At the r²SCANh level, Sn16O31Se (space group Fmm2, orthorhombic) shows a heat of formation of -1.75 eV/atom.